DFT results

compound; symmetry; case; functional; remark; result; observed
rhombohedral intermetallic TaW₄; R3̄m; +2% isotropic strain within the (112̄0) plane; PET-OMAD-S (machine-learned potential); without LO-TO splitting; highest zone-center phonon frequency 189 cm-1; -
monoclinic ordered Sn₀.₅Ge₀.₅Se₀.₅Te₀.₅; P2₁/m; -; rSCAN; -; theoretical smallest direct gap 0.628 eV; -
monoclinic ordered MgZnSn₀.₅Si₀.₅O₄; C2/m; -; r2SCAN meta-GGA; -; mean distance from the Si site to its 6 nearest neighbours 1.843 Å; -
Ga2STe2; Imm2; at 2 GPa; r2SCAN meta-GGA; -; static dielectric constant 11.5; -
rhombohedral Cs₃Au₃P₂ (cesium gold phosphide); R3̄m; under uniaxial strain of +0.75% in the [112̄0] direction; HSE06 hybrid DFT; -; volume 33.5 Å³/atom; -
orthorhombic CaAl₂O₄ (calcium aluminum oxide); Cmcm; -; r2SCAN meta-GGA; without LO-TO splitting; highest zone-center phonon frequency 781 cm-1; -
monoclinic Li₃SbSe₃S; Cm; -; PET-OMat-S+D3(BJ) (machine-learned potential); -; volume 23.2 Å³/atom; -
BaMoAsO6; P312; -; rMS-RPBEl; -; formation energy -1.86 eV/atom; -
tetragonal Cs₂RbTlCl₄ (cesium rubidium thallium chloride); I4/mmm; under uniaxial strain of +2% in the [001] direction; PBEsol+D3(BJ); -; "energy relative to the unstrained cell 1.910 meV/atom; uniaxial stress, positive in tension 0.831 GPa"; -
CaFeS2O8; C2/m; -; DFT (PBEsol); -; volume 12.5 Å³/atom; -
orthorhombic ordered MgSe₀.₂₅Te₀.₇₅; Pmn2₁; -; DFT (PBEsol); -; formation energy -0.92 eV/atom; -
cubic intermetallic La₂Rh; Fm3̄m; -; DFT (PBEsol); -; lowest optical phonon at the zone centre (negative if imaginary) 85.01 cm⁻¹; -
tetragonal DyIrSi₃ (dysprosium iridium silicide); I4mm; -; r2SCAN meta-GGA; -; "density of states within about 0.2 eV of the Fermi level 0.603 states/eV per atom; spin polarisation near the Fermi level -60.49 %; largest spin moment on one atom 4.753 μB"; ordered moment 8.7 μB (for Dy, average moment, incommensurate modulated structure, 161Dy Mossbauer)
rhombohedral In₇P₄As₂Sb; R3m; -; PET-OMat-S (machine-learned potential); -; formation energy -0.19 eV/atom; -
tetragonal intermetallic VGaFe₂; P4/mmm; -; DFT (PBEsol); -; elastic Debye temperature 569.4 K; -
AuBiIn; F-43m; -; DFT-LDA; -; volume 25.2 Å³/atom; -
rhombohedral ordered In₀.₂₅Al₀.₇₅As₀.₅Sb₀.₅; R3m; P = 3 GPa; HSE06 hybrid DFT; -; volume 26.3 Å³/atom; -
tetragonal PdSi₂ (palladium silicide); I4/mcm; -; DFT-LDA; -; formation energy -0.22 eV/atom; -
tetragonal KNa₂VO₄ (potassium sodium vanadium oxide); I4̄2m; -; DFT (PBEsol); doubtful; hole mass (harmonic mean over directions) 3.523 m_e; -
rhombohedral Al₂CO; R3̄m; P = 3 GPa; r2SCAN meta-GGA; -; change in volume -1.419 %; -
HfCu4Al; F-43m; -; r2SCAN meta-GGA; -; phonon-limited resistivity at 300 K 27.4 μΩ cm; -
CrB-type YSi; Cmcm; -; HISS; -; volume 21.4 Å³/atom; -
tetragonal intermetallic TiPtAu₂; P4/mmm; -; PET-OMat-S (machine-learned potential); -; formation energy -0.30 eV/atom; -
Ga2ScAsS3; Cm; -; PET-MAD-S 1.6 (machine-learned potential); -; volume 24.4 Å³/atom; -